DFT results

Compound	Space group	Method	Result
orthorhombic LaPdBi(001) surface	Pmmn	r2SCAN+rVV10	surface energy σ 0.63 J/m2
Ac2C2Te	C2/m	r2SCAN+rVV10	cell volume per atom 25.9 Å³/atom